formula	symmetry	case	method	remark	highest-frequency Γ mode without LO–TO splitting [1/cm]
BiSbSe3	P21/m	-	DFT-HSE06	without LO-TO splitting	210
GaIn2PSb2	P3m1	-	MACE-MPA-0 (machine-learned potential)	without LO-TO splitting	311
BaSrSn2Te4	P2/m	-	PET-OMat-S (machine-learned potential)	without LO-TO splitting	122
ZnRhIrTa	I-4m2	under uniaxial strain of +0.75% in the [001] direction	DFT-r2SCAN	without LO-TO splitting	203